Computed values

ordered GaAs0.5Sb0.5 (R3m, no. 160) / DFT (PBEsol) / ρ 5.442 g cm⁻³ / average nearest-neighbor distance 2.516 Å / unit-cell edge length a 4.171 Å / lattice parameter c 40.85 Å / avg. NN distance at the As site (4 neighbors) 2.506 Å
VW2MoS8 (P3m1, no. 156), external pressure of 2 GPa / DFT-LDA / average DOS within approximately ±0.4 eV of the Fermi level 0.206 states/eV per atom / largest single-site spin moment (m_max) 0.001 μ_B
HfZrAlN3 (P3m1, no. 156) / MACE-MPA-0 (machine-learned potential) (remark: without LO-TO splitting) / highest-frequency Γ mode without LO–TO splitting 616 cm-1
Rh4Ti3Al (Im-3m, no. 229) / DFT (PBEsol) / ρ 8.486 g cm⁻³ / average nearest-neighbor distance 2.645 Å / unit-cell edge length a 6.108 Å / avg. NN distance at the Rh site (8 neighbors) 2.645 Å
rock-salt lanthanum nitride (Fm-3m, no. 225), ε_[001] = +1.2%, uniaxial / r2SCAN+rVV10 (remark: doubtful: the k-points may have missed a band edge, or a crossing of bands) / calculated energy band gap 0.25 eV
Cd5HgS2Se4 (P3m1, no. 156) / DFT (PBEsol) (remark: doubtful: the gap is so narrow that the bands may be crossed or inverted) / calculated minimum vertical band gap 0.098 eV
SrAl2HfO6 (P4/mmm), at 15 GPa / HSE06@PBE / calculated minimum vertical band gap 4.740 eV
BiSb (P4/mmm), started as P4/mmm / r2SCAN meta-GGA / unit-cell edge length a 4.500 Å / lattice parameter c 3.174 Å / ρ 8.544 g cm⁻³ / average nearest-neighbor distance 3.174 Å / minimum Bi–neighbor distance d_min 3.174 Å; vs measured: BiSb (R-3m): density = 8.392 g/cm³ (284.15 K, specific gravity of Bi-Sb alloy)
CdGe2HfO5 (P3m1) / rev-vdW-DF2 / ρ 6.420 g cm⁻³ / average nearest-neighbor distance 2.101 Å / unit-cell edge length a 3.299 Å / lattice parameter c 14.16 Å / avg. NN distance at the Cd site (3 neighbors) 2.086 Å
rock-salt aluminum arsenide (Fm-3m, no. 225) / DFT (PBEsol) / average DOS within approximately ±0.2 eV of the Fermi level 0.395 states/eV per atom / Fermi velocity averaged over the Fermi surface 7.545 10⁵ m/s / total energy per atom referenced to the zinc-blende (B3) structure 199.0 meV/atom
Cd2ZnS2Se (P3m1, no. 156) / SevenNet-0 (machine-learned potential) / mean atomic volume 25.3 A^3/atom
ScCu2InO4 (C2/m), +1.5% uniaxial strain along [001], other dimensions held / r2SCAN meta-GGA / electron band mass 0.54 m_0